DFT results

A-La2O3, Zr_La-V_O associate, charge 0, spin 1/2, on the O site with 4 La at a mean 2.39 Å, about Cs symmetry, nucleus: La with 7 O at 2.36 to 2.69 Å, 3.99 Å from the atom with the most spin, mean of 2 alike
functional: DD-PBE0 on HSE06 geometries
remark: hardly checked against measurements for such a metal; this charge is never the stable one; the orbital term is left out, and may be large; the isotropic part lacks core polarization
isotropic ¹³⁹La hyperfine coupling a: 8.76 MHz
axial ¹³⁹La hyperfine coupling b (A∥ = a + 2b): 0.45 MHz